DFT (r2SCAN) predicts that YSc2Al3N6 (space group No. 8) has a ΔEf of -1.60 eV/atom.
MACE-MPA-0 (machine-learned potential) predicts that Cs2TeSe2 (space group No. 36) has a ΔEf of -0.87 eV/atom.
RPBE gives WP2 (tungsten diphosphide) (space group No. 12) (remark: doubtful: it includes the strain energy of another functional's geometry) a ΔEf of -0.31 eV/atom.
DFT (PBEsol) gives MgSiO3 (space group Ibam) a ΔEf of -2.82 eV/atom. In the lab, MgSiO3 (enstatite (orthorhombic), Pbca) shows a formation enthalpy of -1546.8 kJ/mol, or -3.2063 eV/atom (298.15 K).
SevenNet-0+D3(BJ) (machine-learned potential) predicts that BaSrBiNbO6 (space group No. 82) has a ΔEf of -2.53 eV/atom.
PET-OMAD-S (machine-learned potential) predicts that LaIrSi-type BaPtAs has a ΔEf of -0.96 eV/atom.
PET-OMAD-S+D3(BJ) (machine-learned potential) predicts that rock-salt sodium bromide has a ΔEf of -1.80 eV/atom. As measured, it has a formation enthalpy of -86.73 kcal/mol (291 K).
DFT (PBE) predicts that Cs5Sr2BiSb2 (space group I4mm) has a ΔEf of -0.56 eV/atom.